Calculations on ScGeBiTe4 in R3m, #160 with r2SCAN (remark: doubtful) yield an average electron effective mass of 0.84 mₑ.
With AM05, we obtain for hcp ruthenium an electronic DOS in a window of about ±0.2 eV centered on the Fermi energy of 0.783 states/eV per atom.
Calculations on Sn2TiSe6 in R-3, #148 with rev-vdW-DF2 yield an electronic DOS in a window of about ±0.2 eV centered on the Fermi energy of 0.455 states/eV per atom.
With MS2, we obtain for the hafnium oxide (100) surface in P42/nmc, #137 (3.6 Å thick) an E_vac − E_CBM of 2.10 eV. In experiments on HfO2 (phase not stated), the electron affinity is 2.7 eV.
With PBE, we obtain for Vac_S^{0} in ordered CdS0.5Se0.5 in P3m1, #156 (periodic cell with 36 atoms) a mean outward NN displacement Δr around the defect of -0.255 angstrom and a greatest distance moved by any host atom of 0.928 angstrom.
Calculations on a neutral Se vacancy (site 2 of 5) in W2Mo2S3Se5 in Pm (24-atom cell) with PBE+D3(BJ) yield a mean outward NN displacement Δr around the defect of -0.047 angstrom and a greatest distance moved by any host atom of 0.069 angstrom.
Calculations on Cl substituting for S in pyrite-type NiS2 in Pa-3 (1 in 16) with PBEsol yield an energy of substitution of 0.53 eV.
Calculations on the InNi4Sb (11-20) surface in P-6m2, #187 (8.6 Å thick) with LDA yield a WF of 4.77 eV.
With optB88-vdW, we obtain for Se_Pd^{0} in palladium diselenide in Pbca, #61 (24-atom supercell, Se-rich conditions) (remark: doubtful: it includes the strain energy of another functional's geometry) an E_f of 1.85 eV.
With PBEsol, we obtain for ordered PtSn0.5Si0.5 in Pmn21, #31 a calculated energy band gap of 0.00 eV.
With TPSS, we obtain for the SnGe2Te3 (010) surface in Cm, #8 (8.6 Å thick) an E_vac − E_CBM of 4.02 eV.
With optB86b-vdW, we obtain for a sheet of α-titanium trichloride in R-3, #148 (1L) a WF of 5.35 eV.